DFT results

Calculations on MgO$_{2}$Zn [R$\bar{3}$m] with PBEsol+U yield a computed E$_{g}$ of 3.19 eV. As measured, Mg0.5Zn0.5O (alloy) has a band gap of 4.5 eV (film).

With HSEsol, we obtain for a nanosheet of GePb$_{3}$SSe$_{2}$Te (-0.75% uniaxial strain along the shortest lattice vector) a computed E$_{g}$ of 1.49 eV.

With DFT (LDA), we obtain for half-Heusler TiNiGe [F-43m] a computed E$_{g}$ of 0.71 eV.

With PW91, we obtain for AlN$_{2}$Sc [P3m1] (pressurized to 8 GPa) a computed E$_{g}$ of 3.29 eV.

With rSCAN, we obtain for Li3Ag3Sn2 [R3m] (+1% uniaxial strain along [1-100], other dimensions held) a computed E$_{g}$ of 0.00 eV.

Calculations on NbO$_{10}$Ta$_{3}$ [Amm2] (under biaxial strain of -0.8% in the (001) plane) with DFT-PBE yield a computed E$_{g}$ of 2.70 eV.

Calculations on Ir$_{2}$MoRh [P3m1] (at the lattice parameters of MoRhCo$_{2}$) with LDA (VWN) yield a computed E$_{g}$ of 0.00 eV.

With DFT (LDA), we obtain for As$_{2}$Ga$_{3}$N$_{4}$Sb$_{3}$ [Cm] a computed E$_{g}$ of 0.00 eV.

Calculations on AlInMgO$_{4}$ [Imma] (under biaxial strain of -2.25% in the (001) plane) with DFT-r2SCAN yield a computed E$_{g}$ of 3.60 eV.

Calculations on Cd3HgSTe3 [Pm] (-0.5% biaxial strain in the (100) plane) with RPBE (remark: doubtful: the gap is so narrow that the bands may be crossed or inverted) yield a computed E$_{g}$ of 0.11 eV.

With vdW-DF-cx, we obtain for GeSi2O6 [C222] (-0.8% uniaxial strain along [001]) a computed E$_{g}$ of 4.34 eV.

With PBE0@PBE, we obtain for GeN$_{2}$Sn [Ima2] (under biaxial strain of -2.25% in the (001) plane) a computed E$_{g}$ of 1.74 eV.

Calculations on cubic KCdF3 [Pm-3m] (at 6 GPa) with PBE0@PBE yield a computed E$_{g}$ of 5.86 eV.

Calculations on NiSi [Pnma] (at the lattice parameters of PdSi) with DFT-PBE yield a computed E$_{g}$ of 0.00 eV. When unstrained NiSi (Pnma) is measured, the band gap is 0 eV (metallic, no gap).

With DFT (LDA), we obtain for Br$_{6}$Cs$_{2}$PbZn [Pmm2] (pressurized to 2 GPa) a computed E$_{g}$ of 1.57 eV.

Calculations on BiIn [R$\bar{3}$m] with LDA (VWN) yield a computed E$_{g}$ of 0.00 eV.